DFT results

r2SCAN+U gives monoclinic NbCoBaO5 in C2/c, monoclinic an energy above hull of 96 meV/atom and a density of 5.31 g/cm³.
r²SCAN predicts that tetragonal Au2MgCa2 in P4/mbm, tetragonal has a states at the Fermi level of 0.52 per eV per atom.
r²SCAN gives Mg2Ni2Al3 in C2/m a field gradient Vzz (Mg) of -1.67 ×10²¹ V/m², a field gradient's asymmetry (Mg) of 0.32, a quadrupole coupling size (Mg) of 8.05 MHz, a highest NQR line (Mg) of 2.37 MHz, a field gradient Vzz (Ni) of -3.37 ×10²¹ V/m² and a field gradient's asymmetry (Ni) of 0.24.
r2SCAN+rVV10 predicts that orthorhombic C4H6ClN3O5 in Pca21, orthorhombic has a field gradient Vzz (Cl) of -0.68 ×10²¹ V/m², a field gradient's asymmetry (Cl) of 0.77, a quadrupole coupling size (Cl) of 1.34 MHz and a highest NQR line (Cl) of 0.735 MHz.
r²SCAN gives tetragonal IrK3F8 in I4/mmm, tetragonal a hole mass (in the ab plane) of 28 m_e.
r²SCAN gives YZr2Co9 in R3m a formation energy of -0.11 eV per atom.
r2SCAN+U gives monoclinic WMnYRbO6 in P21, monoclinic an electron density of states mass of 6.8 m_e, an effective density of conduction states at 300 K of 4.4e+20 per cm³, a distance to the next conduction band of its spin of 0.00 eV, a hole mass of 5.3 m_e, a hole density of states mass of 11 m_e and an effective density of valence states at 300 K of 9.6e+20 per cm³.
r²SCAN gives monoclinic NiCoTh2 in P21/m, monoclinic a resistivity times mean free path along worst axis of 17.9 ×10⁻¹⁶ Ω m².
r2SCAN+U+rVV10 gives TlAgFe2Cl8 in R-3 a nearest neighbours (Fe–Cl) of 2.20 Å, a nearest neighbours (Ag–Cl) of 2.70 Å and a nearest neighbours (Tl–Cl) of 3.49 Å.
r²SCAN predicts that rhombohedral NiFe8Nb3 in R3m, rhombohedral has a field gradient Vzz (Ni) of -0.78 ×10²¹ V/m², a field gradient's asymmetry (Ni) of 0.00, a quadrupole coupling size (Ni) of 3.07 MHz and a highest NQR line (Ni) of 1.54 MHz.
r²SCAN gives rhombohedral SnAu3Ca4 in R-3m, rhombohedral an absorption of a small sphere in water (400 to 700 nm) of 39 μm²/μm³ and an absorption of a small sphere in water (700 to 1350 nm) of 3.4 μm²/μm³.
r²SCAN gives hexagonal Pt2RhMg3Y3 in P-62m, hexagonal a colour CIELAB (L*) of 77, a colour CIELAB (a*) of 4, a colour CIELAB (b*) of 4 and a colour CIELAB (C*) of 6.
r²SCAN gives tetragonal AlCu in I41/amd, tetragonal a states at the Fermi level of 0.33 per eV per atom.
r2SCAN+U predicts that orthorhombic MnH2F4 in Fddd, orthorhombic has an energy above hull of 0.0 meV/atom and a density of 3.39 g/cm³.
r2SCAN+rVV10 predicts that monoclinic Bi3Pt2Te in P21, monoclinic has a mean Bader charge (Pt) of -0.75 e, a mean Bader charge (Bi) of 0.48 e and a mean Bader charge (Te) of 0.04 e.
r²SCAN gives monoclinic Au2PdSb4 in C2/m, monoclinic an elastic constant (C44) of 24.1 GPa, an elastic constant (C55) of 24.4 GPa, an elastic constant (C66) of 31.3 GPa, an elastic constant (C15) of 6.4 GPa, an elastic constant (C25) of 1.1 GPa and an elastic constant (C35) of -7.1 GPa.
r²SCAN predicts that monoclinic Cu6PtPd2 in C2/m, monoclinic has an elastic constant (C46) of 7.1 GPa.
r²SCAN predicts that cubic ZnRbFr2F6 in Fm-3m, cubic has an electrons per atom (filled shells, Rb 4p) of 5.9, a band centre from the Fermi level (filled shells, Rb 4p) of -7.89 eV, an electrons per atom (filled shells, Zn 3d) of 9.7, a band centre from the Fermi level (filled shells, Zn 3d) of -4.56 eV, an electrons per atom (filled shells, F 2p) of 5.7 and a band centre from the Fermi level (filled shells, F 2p) of -1.71 eV.
r²SCAN gives the 119Sn Mössbauer resonance in cubic SnRu6La12 in Im-3, cubic an isomer shift against CaSnO3 or SnO2 (Sn) of 2.08 mm/s and a quadrupole splitting (Sn) of 0.00 mm/s.
r²SCAN predicts that trigonal Mn8MoTa3 in P3m1, trigonal has a largest spin moment within a sphere of 2.82 μB.
r²SCAN gives trigonal CrYPoO6 in P-31c, trigonal a sizes of spin moments (with spin-orbit coupling, Cr) of 2.12 μB.
r²SCAN predicts that orthorhombic Cu3Ba2Ge5 in Ibam, orthorhombic has an electrons per atom (filled shells, Ba 5p) of 6.0, a band centre from the Fermi level (filled shells, Ba 5p) of -13.37 eV, an electrons per atom (filled shells, Cu 3d) of 9.7, a band centre from the Fermi level (filled shells, Cu 3d) of -3.19 eV, an electrons per atom (filled shells, Ge 4s) of 1.6 and a band centre from the Fermi level (filled shells, Ge 4s) of -8.32 eV.
r2SCAN+rVV10 predicts that monoclinic BiCs3F in P21/c, monoclinic has a volume of 41.5 Å³ per atom.
r2SCAN+rVV10 shifted to the HSE06 gap predicts that monoclinic Cd3Na2Br8 in C2/m, monoclinic has an onset of direct absorption at 1 per μm of 4.20 eV, a theoretical onset above band gap of 0.17 eV, an onset of direct absorption at 10 per μm of 5.01 eV, a direct absorption at 589 nm of 0.00 per μm and an efficiency of an ideal solar cell 0.5 μm thick by direct absorption of 0.0 %.